Calculated properties

We ran HSE06-D3//r2SCAN+rVV10 on SiH(NMe2)3 adsorbed on bare monoclinic HfO2(001) (coverage 0.95 per nm², reacted: split into SiC4H13N2 (on Hf and O) and C2H6N (on Hf), 1 Si-N bond opened) (remark: not checked against measurements; the surface is metastable, as it has a lower form; other products may be lower) and found that its reactive adsorption energy from the gas (negative if exothermic) is -3.58 eV. When an O vacancy in amorphous In-Zn oxide (In:Zn = 1:2) is calculated with DD-PBE0 (remark: a learned potential made the glass; not checked against measurements; some of its traps are shallow in r2SCAN, and may ionise in a larger cell), the SD over samples of the (+2/0) charge-transition level between the most stable sites of each charge is 0.11 eV.